{"formula": "polar Pca2₁ phase of HfO2 with 3.12 cat.% V and N on 1.56% of anion sites", "case": "stress-free, one quasi-random Hf31VO63N cell", "xc": "DFT-LDA", "remark": "not checked against measurements", "a lattice parameter [Å]": 5.179, "lattice constant b [Å]": 4.966, "c [Å]": 4.991}
{"formula": "one Ar atom on free-standing pristine hexagonal bilayer SiO2", "xc": "RPBE-D3(0) on r2SCAN+rVV10 geometries", "remark": "r2SCAN+rVV10 missed its lab check on the few such cases measured", "physisorption binding energy Eb (negative for a bound state) [eV]": -0.100, "energy of the local minimum inside the opening referenced to the gas-phase species [eV]": 0.235}
{"formula": "gas-phase reaction AlMe2(O2CH) → AlHMe2 + CO2", "xc": "ωB97M-V//PBE0-D3(BJ)", "remark": "not checked against measurements", "reaction enthalpy change, ΔH_rxn (298 K) [kJ/mol]": 188.8, "ΔGr at 298 K and 1 bar [kJ/mol]": 141, "ΔGr at 500 K and 1 bar [kJ/mol]": 109, "ΔGr at 700 K and 1 bar [kJ/mol]": 77}
{"formula": "P42/nmc-phase Hf0.5Zr0.5O2 whose cation sites are 3.12% Be and whose O sites are 1.56% vacant, the vacancies compensating the dopant", "case": "clamped to the polar phase's (001) plane at 0% biaxial strain, in its own lowest orientation, one quasi-random Zr16Hf15BeO63 cell", "xc": "r2SCAN+rVV10", "remark": "the tetragonal cell is distorted, and is tetragonal only on average", "CN_eff(Be)": 3.9, "average bond distance of Be to its bonded neighbors [Å]": 1.663, "CN_eff(Hf)": 6.4, "average bond distance of Hf to its bonded neighbors [Å]": 2.122, "CN_eff(Zr)": 6.4, "average bond distance of Zr to its bonded neighbors [Å]": 2.141}
{"formula": "aqueous cleavage of the Si-F bond of Si(SiH3)3-F (a cluster model of silicon after a halogen's etch) by water (helped by NH4⁺)", "case": "3 further explicit waters, etchant at 1 mol/L, direct path with no adduct", "xc": "PBE0-D3(BJ)/SMD//B3LYP-D4", "remark": "this method missed its lab check", "Gibbs energy change ΔG for forming the prereaction complex from the separated reactants at 25 °C [kJ/mol]": 28.3, "Gibbs free energy of the transition state (Si–O formation, Si–F cleavage, 4 H transfers) relative to the separated reactants at 25 °C [kJ/mol]": 81.1, "ΔG(separated reactants → product complex) at 25 °C [kJ/mol]": 29.6}
{"formula": "gaseous Cr(CO)3⁺", "case": "sextet, cation of: tricarbonylchromium", "xc": "ωB97X-D3(BJ)", "Cr–C distance (center to ligand) [Å]": 2.179, "angle between two Cr–C bonds [°]": 120}
{"formula": "wurtzite AlN with Dy on 33.3% of the cation sites", "case": "stress-free, one quasi-random Al32Dy16N48 cell, single domain", "xc": "DFT (PBEsol)", "remark": "the same calculation in r2SCAN+rVV10 missed its lab check", "d33 [pm/V]": 18.6, "d31 [pm/V]": -8.0, "d15 [pm/V]": -5.7, "effective d33,f of a film clamped by its substrate, along c [pm/V]": 9.62}
{"formula": "CH3NC(CH3)(O)NCH3* on Co(0001)", "xc": "rev-vdW-DF2", "net QTAIM charge on the adsorbate [e]": -1.15, "ΔΦ (after minus before adsorption) at one adsorbate per 0.85 nm² [eV]": -1.16, "largest harmonic frequency of the adsorbed species [cm^-1]": 3050}
{"formula": "orthorhombic Hf0.5Zr0.5O2(100) slab supported on non-crystalline Al2O3", "case": "Al atom (bonded to 6 O at 1.79 to 2.15 Å; 0.7 Å into the amorphous Al2O3 from the interface) in a stack", "xc": "HSE06 hybrid DFT", "remark": "one small model of the interface; the alloy is an ordered stand-in", "IAO atomic charge of aluminum in the electronic ground state [e]": 1.20}
{"formula": "tantalum substituted on the Al sublattice at the symmetric (101)[010] tilt grain boundary in θ-CuAl2", "case": "4.34 solute atoms per nm²", "xc": "PBEsol + Landauer transport", "remark": "the same calculation in r2SCAN missed its lab check on pure metals' clean boundaries; a lower structure of the clean boundary exists; may not be converged", "solute-induced increase in specific grain boundary resistance [fΩ m²]": 0.679, "AR [fΩ m²]": 1.32, "average reflection probability R [%]": 57.1, "Landauer conductance per unit cross-sectional area [×10¹⁵ S/m²]": 0.4338}
{"formula": "Si–N bond rupture upon HF attack on the silicon nitride model compound SiF3-NHSi(OH)3 in aqueous media", "case": "3 further explicit waters, etchant at 1 mol/L, associative path", "xc": "PBE0-D3(BJ)/SMD//B3LYP-D4", "remark": "this method missed its lab check; ωB97M-V's Si-N barriers are far below those from measured etch rates", "Gibbs free energy barrier at 25 °C (largest rise from the reactants or any preceding minimum) [kJ/mol]": 28.1, "base-10 logarithm of the per-bond Eyring rate in s⁻¹ at 25 °C and an etchant concentration of 1 mol L⁻¹": 7.9}
{"formula": "a-In–Ga–Zn–O with cation ratio In:Ga:Zn = 5:1:3", "case": "O atom (bonded to 2 In and 2 Zn; to 3 In and 2 Zn without the defect; 3.66 Å from the defect) at interstitial H (charge -1; as a hydroxyl; nearest metals Ga at 2.4 Å, Ga at 2.6 Å, Zn at 2.6 Å, In at 2.7 Å and In at 2.8 Å)", "xc": "r2SCAN meta-GGA", "remark": "not checked against measurements; a learned potential made the glass; it may ionize in a larger cell; metals trap two of the electrons, and in HSE06 such forms are almost never as stable as charge +1; includes a lasting rearrangement of the glass; without the cell's charged background, about 0.2 eV higher per unit of positive charge; with the core hole its sign may differ", "initial-state O 1s core-level shift (CLS) from the mean O binding energy in the defect-free film [eV]": 0.04, "ΔEB(O 1s, initial state) with respect to the same site in the defect-free cell [eV]": -0.28}
{"formula": "B2 LuIr", "sg": "No. 221", "case": "r2SCAN structure", "xc": "r2SCAN + Boltzmann transport with a constant relaxation time", "remark": "this method missed its lab check on Hall coefficients for a constant mean free path; the mean Hall coefficient's sign depends on the scattering that is assumed", "295 K ordinary Hall coeff. (low field, − for electrons, + for holes) [×10⁻¹⁰ m³/C]": 6.32}
{"formula": "freestanding (111)-oriented HfO2 thin film 5 cation layers thick, cut from the ferroelectric orthorhombic Pca2_1 phase", "case": "polar axis c, with 1 × (F⁻ added on the positive face and H⁺ added on the negative face) per 45 Å² cell", "xc": "one-shot HSE06 on r2SCAN+rVV10 orbitals and geometries", "remark": "not checked against measurements; sensitive to the arrangement of H", "ionization potential change ΔI compared with the bare slab (bulk valence band top to vacuum level, both faces averaged) [eV]": -0.17}
{"formula": "the reaction BHN(CH3)2* → N(CH3)2* + BH* on Mo(111)", "xc": "harmonic transition-state theory on rev-vdW-DF2", "remark": "this method missed its lab check on barriers", "log10 kf(200 °C) in s⁻¹": 6.0, "log10 kf(300 °C) in s⁻¹": 7.3, "log10 kf(400 °C) in s⁻¹": 8.2, "log10 of the reverse rate coefficient in s⁻¹ per surface site at 300 °C, for unit coverages of the reacting species": 6.1}
{"formula": "clean Ru(0001)", "case": "reaction SiH3(nBu) → C4H11Si* + H* (by C-H scission; SiH3(nBu) = butylsilane), 1.01 nm² cell", "xc": "rev-vdW-DF2//r2SCAN+rVV10", "remark": "not checked against measurements; other bonds change too", "energy of the adsorbed products relative to the separated reactants [eV]": -2.44}
{"formula": "gas-phase reaction RuF3 + H2 → RuHF2 + HF", "xc": "transition-state theory on ωB97M-V//PBE0-D3(BJ)", "remark": "not checked against measurements; oxidative addition wasn't searched", "log10 of the pseudo-first-order rate constant in s⁻¹ at 100 Pa of co-reactant and 200 °C": -1.0, "log10 of the pseudo-first-order rate constant in s⁻¹ at 100 Pa of co-reactant and 300 °C": -0.1, "log10 of the pseudo-first-order rate constant in s⁻¹ at 100 Pa of co-reactant and 400 °C": 0.5}
{"formula": "gas-phase reaction InMe2(NEtMe) → InHMe2 + MeN=CHMe", "xc": "PBE0-D3(BJ)", "absolute value of the TS imaginary frequency [cm^-1]": 756, "C-H distance of the breaking bond at the TS [Å]": 1.648, "In-N distance of the breaking bond at the TS [Å]": 2.288, "RTS(In-H) for bond formation [Å]": 1.930}
{"formula": "non-crystalline SiO2 with 4.1 surface OH groups per square nanometer", "case": "pinacolborane adsorbed, 1.45 nm² cell", "xc": "transition-state theory on HSE06-D3(BJ)//r2SCAN+rVV10", "remark": "not checked against measurements; one patch of a glass that a learned potential made; the slab has a lower form", "activation energy for molecular desorption from the Arrhenius equation at 250 °C [eV]": 0.96, "common logarithm of k_des in s⁻¹ for the molecularly adsorbed species leaving intact at 150 °C": 5.8, "common logarithm of k_des in s⁻¹ for the molecularly adsorbed species leaving intact at 250 °C": 8.0, "common logarithm of k_des in s⁻¹ for the molecularly adsorbed species leaving intact at 350 °C": 9.5, "common logarithm of k_des in s⁻¹ for the molecularly adsorbed species leaving intact at 450 °C": 10.6}
{"formula": "the aqueous equilibrium [HfF6]²⁻ + F⁻ ⇌ [HfF7]³⁻", "xc": "PBE0-D3(BJ)/SMD//B3LYP-D4 with 12 explicit outer waters", "remark": "the same calculation in ωB97M-V/SMD missed its lab check; the method's mean absolute error on like measurements is 2.2 log units", "common logarithm of the equilibrium binding constant at 25 °C": -5.4}
{"formula": "gas-phase DEA reaction Ta(O)H + e⁻ → TaO⁻ + H", "xc": "B2GP-PLYP-D3(BJ)//ωB97X-D3(BJ)", "remark": "not checked against measurements; a ground state's spin is unsure; spin-contaminated", "thermochemical threshold Eth(0 K) [eV]": 1.73}
{"formula": "beta-Si3N4", "sg": "P63/m", "case": "Fe on Si's site, charge -1, 5 unpaired electrons", "xc": "DFT (PBEsol)", "remark": "its small supercell probably lowers the symmetry", "Fe self-force constant along the softest principal axis [eV/Å²]": 18.8, "intermediate principal on-site spring constant k_mid of iron [eV/Å²]": 21.6, "on-site force constant of Fe along the stiffest direction [eV/Å²]": 25.7}
{"formula": "asymmetric coincidence boundary in fcc Cu (Σ27, 35.4°, (1 -4 1)∥(-11 -4 5)) with an C interstitial", "case": "site ranked 59 of 65 from the most stable by a learned potential, 1.23 solute atoms per nm²", "xc": "RPBE", "remark": "not checked against measurements", "solute segregation energy with respect to the most stable solute site in bulk Cu (negative for attraction) [eV]": -0.11}
{"formula": "monoclinic ZrO2(-111), hydroxylated (4.5 bridging OH per nm²)", "case": "tetrakis(dimethylamido)hafnium adsorbed on a full inhibitor layer of ethanol (bound by EtOH + OH* → C2H5O* + H2O; 4.5 per nm²), 1.33 nm² cell", "xc": "ωB97M-V//r2SCAN+rVV10", "remark": "not checked against measurements", "adsorption energy for molecular (undissociated) adsorption, negative if favorable [eV]": -0.74}